Calculated properties

When Ag on Sb's site in rhombohedral Sb2Te3 [R-3m] is calculated with r2SCAN+rVV10 with HSE06 band edges (remark: a further charge may be stable; this method missed its lab check), the highest stable charge is 0.00 e and the lowest stable charge is -2 e. When the reaction WH2Cp2* → WHCp2* + H* on W(110) is calculated with harmonic transition-state theory on RPBE//rev-vdW-DF2 (remark: an adsorbate's ring lies on the surface, and has nearly left its metal; it probably has a faster way to split), the log10 of the forward rate constant in s⁻¹ (200 °C) is 11.7, the log10 of the forward rate constant in s⁻¹ (300 °C) is 12.0, the log10 of the forward rate constant in s⁻¹ (400 °C) is 12.3 and the log10 of the backward rate constant in s⁻¹ (300 °C, per site at unit coverages) is 9.2. When SiH3CH3_ad → CH3_ad + SiH3_ad on I-precovered NbSi2(10-12) (Si-term., 5.2 I_ad/nm²) (1.53 nm² cell) is calculated with RPBE//rev-vdW-DF2 (remark: the layer rearranges into a higher form than its reference, and a lower one may exist; an adsorbed state may be short-lived; the surface itself rearranges; a lower path, on which other bonds change too, may exist), the reverse activation barrier from the separately adsorbed products is 2.69 eV. When a single Cu adatom at a square-microfacet (A-type) step on the Hf(0001) surface is calculated with transition-state theory on r2SCAN+rVV10 with PBEsol's prefactor (remark: this method missed its lab check on barriers; the slab's magnetism may be an artefact), the rate per path of hopping along the step's foot (25 °C) is 68000 s⁻¹, the rate per path of hopping along the step's foot (100 °C) is 2.3e+06 s⁻¹, the rate per path of hopping along the step's foot (250 °C) is 1.3e+08 s⁻¹ and the rate per path of hopping along the step's foot (400 °C) is 1.2e+09 s⁻¹.